SCAN run on YHfNb2Ge2 [#99] finished: density of states within about 0.2 eV of the Fermi level = 0.678 states/eV per atom
DFT (r2SCAN) run on CdMgZnSSe2 [#9], +1.5% uniaxial strain along [010] finished: lattice constant a = 7.091 Å, lattice constant b = 12.51 Å, lattice constant c = 7.079 Å, density = 4.378 g/cm³, mean distance to the nearest neighbour = 2.437 Å, shortest distance from Zn to its first shell of neighbours = 2.344 Å
DFT (LDA) run on lithium hexachlorozirconate [#148] finished: hole mass (harmonic mean over directions) = 1.078 m_e
DFT (r2SCAN) run on Pd4Cu3 [#146] finished: energy of formation = -0.09 eV per atom